Gd3YO6 (R-3); r2SCAN meta-GGA (remark: without scattering by spins); lattice contribution to the thermal conductivity along a at 300 K (Boltzmann transport, r2SCAN functional) 10.44 W/(m·K); b-axis lattice thermal conductivity at 300 K from the Boltzmann transport equation with r2SCAN 10.44 W/(m·K); lattice thermal conductivity κL in the c direction at 300 K from the phonon BTE with the r2SCAN functional 9.52 W/(m·K); directionally averaged lattice thermal conductivity κl at 300 K for a monoisotopic composition (Peierls–Boltzmann equation, r2SCAN) 10.19 W/(m·K); max. principal κL (300 K, BTE, r2SCAN) 10.44 W/(m·K)
Bi₂Te₄O₁₁ (C2/c, #15); HSE06, of the electrons alone, at long wavelengths; refraction index 2.130; refractive index anisotropy (Δn) 0.282; vs experiment: Bi2Te4O11 (chekhovichite, P21): refractive index = 2.5 (at 589 nm, middle principal value)